Calculated properties

tetragonal TiWCo₄Al₂ (space group P4/mmm), (1+1) SL by PW91 => net magnetic moment 0.48 μB/atom
ordered In₀.₅Ga₀.₅Se, 2D sheet, two monolayers stacked with a 180° twist, selenium over hollow sites by PBE0@PBE (remark: doubtful) => ionization energy 6.38 eV
monoclinic HfZrSn₂O₈ (space group P2₁), (2+2) SL by mBJ => mean electron effective mass 0.51 m_e
rhombohedral BiRuO₃ (space group R3c) by r2SCAN meta-GGA => formation energy -1.09 eV/atom
Pb3CdSe2S2 (space group R-3m), 4 + 4 superlattice by PET-OMat-S (machine-learned potential) => elastic constant C44 23.34 GPa, Poisson's ratio (Hill average) 0.354, longitudinal speed of sound in a polycrystal 3.173 km/s, transverse speed of sound in a polycrystal 1.510 km/s, elastic Debye temperature 168.9 K
monoclinic SnPbSeTe (space group P2/m), (1+1) SL by PW91 => computed band gap 0.00 eV
GaSe (gallium selenide), 2D sheet, parallel-stacked bilayer, Se on top of Se by rev-vdW-DF2 => binding energy of the two layers 0.159 J/m²
tetragonal Hf₂Co₄SiGe (space group P4/mmm), (1+1) SL by DFT-LDA => computed band gap 0.00 eV